Simulation summary

## gaseous HNMe2, name: dimethylamine
binary-encounter-Bethe (BEB) theory on Hartree-Fock orbitals with an ωB97M-V threshold results
remark: not checked against measurements
total cross section for ionization by electron impact at 70 eV: 8.22 Å²
total cross section for ionization by electron impact at 100 eV: 8.07 Å²
total cross section for ionization by electron impact at 200 eV: 6.45 Å²
total cross section for ionization by electron impact at 500 eV: 3.80 Å²
total cross section for ionization by electron impact at 1000 eV: 2.30 Å²

## gaseous MgEtCl, name: chloro(ethyl)magnesium
binary-encounter-Bethe (BEB) theory on Hartree-Fock orbitals with an ωB97M-V threshold results
remark: not checked against measurements
total cross section for ionization by electron impact at 70 eV: 11.8 Å²
total cross section for ionization by electron impact at 100 eV: 11.2 Å²
total cross section for ionization by electron impact at 200 eV: 8.50 Å²
total cross section for ionization by electron impact at 500 eV: 4.82 Å²
total cross section for ionization by electron impact at 1000 eV: 2.88 Å²

## gaseous ZrCpCl3, name: trichloro(cyclopentadienyl)zirconium
binary-encounter-Bethe (BEB) theory on Hartree-Fock orbitals with an ωB97M-V threshold results
remark: not checked against measurements; Hartree-Fock's electronic state may differ from DFT's
total cross section for ionization by electron impact at 70 eV: 22.6 Å²
total cross section for ionization by electron impact at 100 eV: 22.0 Å²
total cross section for ionization by electron impact at 200 eV: 17.3 Å²
total cross section for ionization by electron impact at 500 eV: 10.1 Å²
total cross section for ionization by electron impact at 1000 eV: 6.11 Å²

## gaseous WS2, name: tungsten disulfide
binary-encounter-Bethe (BEB) theory on Hartree-Fock orbitals with an ωB97M-V threshold results
remark: not checked against measurements; Hartree-Fock's electronic state may differ from DFT's; a ground state's spin is unsure
total cross section for ionization by electron impact at 70 eV: 12.3 Å²
total cross section for ionization by electron impact at 100 eV: 11.5 Å²
total cross section for ionization by electron impact at 200 eV: 8.66 Å²
total cross section for ionization by electron impact at 500 eV: 4.90 Å²
total cross section for ionization by electron impact at 1000 eV: 2.93 Å²

## gaseous BiI3, name: bismuth triiodide
binary-encounter-Bethe (BEB) theory on Hartree-Fock orbitals with an ωB97M-V threshold results
remark: not checked against measurements
total cross section for ionization by electron impact at 70 eV: 19.7 Å²
total cross section for ionization by electron impact at 100 eV: 17.8 Å²
total cross section for ionization by electron impact at 200 eV: 12.7 Å²
total cross section for ionization by electron impact at 500 eV: 6.88 Å²
total cross section for ionization by electron impact at 1000 eV: 4.03 Å²

## gaseous NiCl2(NHMe2), name: dichloro(dimethylamine)nickel
binary-encounter-Bethe (BEB) theory on Hartree-Fock orbitals with an ωB97M-V threshold results
remark: not checked against measurements; its ionization threshold is unsure; Hartree-Fock's electronic state may differ from DFT's
total cross section for ionization by electron impact at 70 eV: 16.3 Å²
total cross section for ionization by electron impact at 100 eV: 16.1 Å²
total cross section for ionization by electron impact at 200 eV: 13.1 Å²
total cross section for ionization by electron impact at 500 eV: 7.96 Å²
total cross section for ionization by electron impact at 1000 eV: 4.92 Å²

## gaseous Ti(vinyl)4, name: tetravinyltitanium
binary-encounter-Bethe (BEB) theory on Hartree-Fock orbitals with an ωB97M-V threshold results
remark: not checked against measurements; Hartree-Fock's electronic state may differ from DFT's
total cross section for ionization by electron impact at 70 eV: 23.1 Å²
total cross section for ionization by electron impact at 100 eV: 22.4 Å²
total cross section for ionization by electron impact at 200 eV: 17.6 Å²
total cross section for ionization by electron impact at 500 eV: 10.3 Å²
total cross section for ionization by electron impact at 1000 eV: 6.25 Å²

## gaseous PdI2, name: palladium diiodide
binary-encounter-Bethe (BEB) theory on Hartree-Fock orbitals with an ωB97M-V threshold results
remark: not checked against measurements; Hartree-Fock's electronic state may differ from DFT's
total cross section for ionization by electron impact at 70 eV: 15.1 Å²
total cross section for ionization by electron impact at 100 eV: 14.2 Å²
total cross section for ionization by electron impact at 200 eV: 10.9 Å²
total cross section for ionization by electron impact at 500 eV: 6.31 Å²
total cross section for ionization by electron impact at 1000 eV: 3.80 Å²

## gaseous V(O)H2, name: dihydridooxovanadium
binary-encounter-Bethe (BEB) theory on Hartree-Fock orbitals with an ωB97M-V threshold results
remark: not checked against measurements; its ionization threshold is unsure; Hartree-Fock's electronic state may differ from DFT's
total cross section for ionization by electron impact at 70 eV: 6.03 Å²
total cross section for ionization by electron impact at 100 eV: 5.94 Å²
total cross section for ionization by electron impact at 200 eV: 4.89 Å²
total cross section for ionization by electron impact at 500 eV: 3.00 Å²
total cross section for ionization by electron impact at 1000 eV: 1.86 Å²